First-principles data

Crystal, Symmetry, Functional, Volume [Å³ per atom]
Br2 H4 K3 Rb3, C2, HISS, 30.3